Pd8CuAg (space group P4/m) by MACE-MPA-0 (machine-learned potential) => min. optical phonon freq. at Γ (imag. as negative) 92.81 cm^-1
La2Y3LuO9 (space group P3m1) by SevenNet-l3i5 (machine-learned potential) => min. optical phonon freq. at Γ (imag. as negative) 47.59 cm^-1
CsLiZnTe2 (space group I-4m2) by PBEsol => min. optical phonon freq. at Γ (imag. as negative) 54.55 cm^-1, average high-frequency dielectric constant 6.329, mean long-wavelength refractive index 2.516
SiHBr3 (space group P63) by MACE-MPA-0+D3(BJ) (machine-learned potential) => min. optical phonon freq. at Γ (imag. as negative) 32.44 cm^-1
La4Zn2Ga (space group R-3m) by PET-MAD-S 1.6 (machine-learned potential) => min. optical phonon freq. at Γ (imag. as negative) 43.28 cm^-1
Hf2WTiO8 (space group C222) by PET-OMat-S (machine-learned potential) => min. optical phonon freq. at Γ (imag. as negative) 100.7 cm^-1
Sc2AuIn8 (space group P4/mmm) by SG4 => min. optical phonon freq. at Γ (imag. as negative) 42.89 cm^-1
BaCo2Ge (space group P63/mmc) by SevenNet-l3i5 (machine-learned potential) => min. optical phonon freq. at Γ (imag. as negative) -26.52 cm^-1
AgNi4Sn (space group F-43m) by r²SCAN => min. optical phonon freq. at Γ (imag. as negative) 82.87 cm^-1
Ag7Cu (space group R-3m) by PET-OMat-S (machine-learned potential) => min. optical phonon freq. at Γ (imag. as negative) 23.29 cm^-1
SrMg4Ag5 (space group P4/mmm) by r²SCAN => min. optical phonon freq. at Γ (imag. as negative) 44.13 cm^-1
C6H18N8O6Te2 (space group P-1) by rVV10 => min. optical phonon freq. at Γ (imag. as negative) 25.73 cm^-1
MgCu2GeSe4 (space group I-42m) by N12 => min. optical phonon freq. at Γ (imag. as negative) 55.69 cm^-1
Ba2Fe2OSe2Cl2 (space group I4/mmm) by PBEsol => min. optical phonon freq. at Γ (imag. as negative) 57.60 cm^-1
AuCu2Mg (space group I-4m2) by EAM (force field) => min. optical phonon freq. at Γ (imag. as negative) 87.78 cm^-1
LuMoO4 (space group I41/amd) by MACE-MPA-0 (machine-learned potential) => min. optical phonon freq. at Γ (imag. as negative) -32.80 cm^-1
NaCrSe2 (space group P-3m1) by PET-OMat-S (machine-learned potential) => min. optical phonon freq. at Γ (imag. as negative) 113.2 cm^-1
CaIn3 (space group Pm-3m) by PBEsol => min. optical phonon freq. at Γ (imag. as negative) 77.46 cm^-1
B4P2BiSb (space group P3m1) by PET-OMAD-S (machine-learned potential) => min. optical phonon freq. at Γ (imag. as negative) 55.88 cm^-1
Ba2Si3O8 (space group P21), (001)-plane biaxial strain: +0.75% by PBEsol => min. optical phonon freq. at Γ (imag. as negative) 44.54 cm^-1, average high-frequency dielectric constant 2.862, mean long-wavelength refractive index 1.692; vs experiment: unstrained Ba2Si3O8 (P21/c): refractive index = 1.625 (at 589 nm, middle principal value)
gray As (space group R-3m), +2% [1-100] uniaxial strain by PET-OMAD-S+D3(BJ) (machine-learned potential) (remark: doubtful: it relaxed to a cell whose proportions differ from the given one's by over 8%) => min. optical phonon freq. at Γ (imag. as negative) 129.7 cm^-1
C13H9NSe (space group P212121) by MACE-MPA-0+D3(BJ) (machine-learned potential) (remark: doubtful: it relaxed to a cell whose proportions differ from the given one's by over 8%) => min. optical phonon freq. at Γ (imag. as negative) 20.93 cm^-1
Mg4S2SeTe (space group P3m1) by MACE-MPA-0 (machine-learned potential) => min. optical phonon freq. at Γ (imag. as negative) 39.20 cm^-1
Pd5Mg (space group C2/m) by EAM (force field) => min. optical phonon freq. at Γ (imag. as negative) 72.73 cm^-1
Ag3HfH7 (space group Fmm2) by SevenNet-l3i5 (machine-learned potential) (remark: doubtful: it relaxed to a cell whose proportions differ from the given one's by over 8%) => min. optical phonon freq. at Γ (imag. as negative) -442.9 cm^-1
Gd6TaO12 (space group R-3) by MACE-MPA-0 (machine-learned potential) => min. optical phonon freq. at Γ (imag. as negative) 83.12 cm^-1
SrPd2Sn2 (space group P4/nmm) by PET-MAD-S 1.6 (machine-learned potential) => min. optical phonon freq. at Γ (imag. as negative) 10.44 cm^-1
TiTa2CrN4 (space group R3m) by PET-OMat-S (machine-learned potential) => min. optical phonon freq. at Γ (imag. as negative) 89.49 cm^-1
Ta2FeCo2 (space group Immm) by SevenNet-l3i5 (machine-learned potential) => min. optical phonon freq. at Γ (imag. as negative) 71.27 cm^-1
Mg2ScN (space group R-3m) by PBEsol => min. optical phonon freq. at Γ (imag. as negative) 59.35 cm^-1
Na3InCl6 (space group R-3) by PET-OMAD-S+D3(BJ) (machine-learned potential) => min. optical phonon freq. at Γ (imag. as negative) 76.45 cm^-1
Ba2PtFeZn6 (space group Fm-3m) by SevenNet-l3i5 (machine-learned potential) => min. optical phonon freq. at Γ (imag. as negative) -39.73 cm^-1